Calculated properties

- Sb2SeTe2, sheet, +4.8% biaxial strain in its plane: DFT (r2SCAN) energy relative to the unstrained cell 35.81 meV/atom, mean in-plane stress, positive in tension 3.528 N/m
- defect chalcopyrite ZnIn2Se4, +2.25% biaxial (001) strain at constant perpendicular cell length: PET-OMAD-S (machine-learned potential) energy relative to the unstrained cell 5.744 meV/atom, mean in-plane stress, positive in tension 1.456 GPa
- NiCu4 (space group R-3m), -1.2% uniaxial strain along [0001]: PET-OMat-S (machine-learned potential) energy relative to the unstrained cell 1.199 meV/atom, uniaxial stress, positive in tension -2.770 GPa
- InAu7O4 (space group C2/m), +2% biaxial strain in the (100) plane: DFT (PBE) energy relative to the unstrained cell 1.003 meV/atom, mean in-plane stress, positive in tension 0.455 GPa
- tetragonal BaTiO3, +1% biaxial (001) strain at constant perpendicular cell length: DFT (PBEsol) energy relative to the unstrained cell 2.928 meV/atom, mean in-plane stress, positive in tension 3.894 GPa
- Fe6Co6PtNi (space group P4mm, No. 99), uniaxially strained by +1.5% along [100]: EAM (force field) energy relative to the unstrained cell 0.581 meV/atom, uniaxial stress, positive in tension 1.065 GPa
- Ba2SnTiO6 (space group P4/mmm, No. 123), +1.6% biaxial (001) strain at constant perpendicular cell length: DFT (PBE) energy relative to the unstrained cell 7.066 meV/atom, mean in-plane stress, positive in tension 5.151 GPa
- HfV4C3 (space group P63/mmc), +2% uniaxial strain along [0001], other dimensions held: GFN1-xTB (tight binding) (remark: doubtful: it relaxed to a cell whose proportions differ from the given one's by over 8%) energy relative to the unstrained cell 4.170 meV/atom, uniaxial stress, positive in tension 5.200 GPa
- Ni2GeSi (space group Pmn2_1, No. 31), uniaxially strained by +1.5% along [001]: PET-MAD-S 1.6 (machine-learned potential) energy relative to the unstrained cell 1.080 meV/atom, uniaxial stress, positive in tension 1.834 GPa
- LuScSi2O7 (space group C2), +3% biaxial strain in the (001) plane, other dimensions held: MACE-MPA-0 (machine-learned potential) energy relative to the unstrained cell 22.80 meV/atom, mean in-plane stress, positive in tension 9.354 GPa
- Cd5SSe2Te2 (space group R3m, No. 160), -4.5% biaxial (0001) strain at constant perpendicular cell length: DFT (PBE) energy relative to the unstrained cell 44.29 meV/atom, mean in-plane stress, positive in tension -5.225 GPa
- VTiCN (space group P4/mmm, No. 123), uniaxially strained by -1% along [001]: GFN1-xTB (tight binding) energy relative to the unstrained cell 0.949 meV/atom, uniaxial stress, positive in tension -3.898 GPa
- SnGeSi4 (space group P3m1, No. 156), +1.5% [1-100] uniaxial strain, lateral dimensions fixed: MACE-MPA-0 (machine-learned potential) energy relative to the unstrained cell 1.971 meV/atom, uniaxial stress, positive in tension 1.795 GPa
- Ge3SiO8 (space group Cmmm, No. 65), (001) in-plane biaxial strain of +2%: rigid-ion Morse (force field) energy relative to the unstrained cell 10.18 meV/atom, mean in-plane stress, positive in tension 8.439 GPa
- AlN, (10-10) in-plane biaxial strain of -0.8%: DFT (PBEsol) energy relative to the unstrained cell 1.733 meV/atom, mean in-plane stress, positive in tension -3.216 GPa
- Ta3VO10 (space group Pm), +1.2% biaxial strain in the (001) plane: PET-OMat-S (machine-learned potential) energy relative to the unstrained cell 2.774 meV/atom, mean in-plane stress, positive in tension 2.622 GPa
- AuNiSn2 (space group P-6m2, No. 187), (0001) in-plane biaxial strain of -3.6%: MACE-MPA-0 (machine-learned potential) energy relative to the unstrained cell 19.38 meV/atom, mean in-plane stress, positive in tension -3.871 GPa
- ZrBr3 (space group P6_3/mcm, No. 193), (11-20) in-plane biaxial strain of +1.6%: r2SCAN+D3(BJ) energy relative to the unstrained cell 2.382 meV/atom, mean in-plane stress, positive in tension 0.831 GPa
- Ba2AlTaO6 (space group P4/mmm, No. 123), (100) in-plane biaxial strain of +2%: PET-OMat-S (machine-learned potential) energy relative to the unstrained cell 8.649 meV/atom, mean in-plane stress, positive in tension 5.008 GPa
- Ta2VN3 (space group P-6), -1.5% biaxial strain in the (0001) plane: DFT (PBE) energy relative to the unstrained cell 10.55 meV/atom, mean in-plane stress, positive in tension -10.17 GPa
- Cd3ZnTe2Se2 (space group Cmm2, No. 35), uniaxially strained by +0.75% along [010]: PET-OMAD-S (machine-learned potential) energy relative to the unstrained cell 0.231 meV/atom, uniaxial stress, positive in tension 0.337 GPa
- LuF3 (space group P-3m1, No. 164), uniaxially strained by -3.6% along [0001]: DFT (r2SCAN) energy relative to the unstrained cell 20.27 meV/atom, uniaxial stress, positive in tension -13.84 GPa
- lanarkite (Pb2SO5), +2% biaxial (001) strain at constant perpendicular cell length: PET-OMAD-S (machine-learned potential) energy relative to the unstrained cell 4.012 meV/atom, mean in-plane stress, positive in tension 1.906 GPa
- AlIn3NSb3 (space group R3m, No. 160), (0001) in-plane biaxial strain of +1.2%: PET-MAD-S 1.6 (machine-learned potential) energy relative to the unstrained cell 2.556 meV/atom, mean in-plane stress, positive in tension 1.227 GPa
- 2H-ScCuO2 (space group P63/mmc), +1.6% biaxial strain in the (0001) plane, other dimensions held: DFT (PBE) energy relative to the unstrained cell 4.952 meV/atom, mean in-plane stress, positive in tension 4.005 GPa
- defect chalcopyrite CdAl2S4, (110) in-plane biaxial strain of -1.2%: DFT (PBEsol) energy relative to the unstrained cell 1.835 meV/atom, mean in-plane stress, positive in tension -1.010 GPa
- W4S3Se5 (space group P3m1), -2% biaxial strain in the (0001) plane: PET-MAD-S 1.6+D3(BJ) (machine-learned potential) energy relative to the unstrained cell 13.25 meV/atom, mean in-plane stress, positive in tension -5.418 GPa
- BaSr2Ti3O9 (space group P-3m1), +2.25% biaxial strain in the (0001) plane, other dimensions held: DFT (PBEsol) energy relative to the unstrained cell 15.32 meV/atom, mean in-plane stress, positive in tension 8.992 GPa
- YNbO4 (space group P2_1/c, No. 14), (001) in-plane biaxial strain of +2.4%: DFT (PBEsol) energy relative to the unstrained cell 12.02 meV/atom, mean in-plane stress, positive in tension 6.276 GPa
- ε1-Cu3Ge, applied [001]–[100] shear of +3.6%: PET-OMat-S (machine-learned potential) energy relative to the unstrained cell 2.297 meV/atom, shear stress 1.619 GPa
- Mg2Cd2SeTe3 (space group Cm, No. 8), uniaxially strained by -1.6% along [001]: PET-OMAD-S+D3(BJ) (machine-learned potential) energy relative to the unstrained cell 0.769 meV/atom, uniaxial stress, positive in tension -0.491 GPa
- ZrTiS2Se2, sheet, +2% uniaxial strain along a shortest lattice vector: GFN1-xTB (tight binding) energy relative to the unstrained cell 2.246 meV/atom, uniaxial stress, positive in tension 0.888 N/m